First-principles data

CaNiP₂V (I4̄m2, tetragonal); r2SCAN meta-GGA; energy of formation -1.0 eV per atom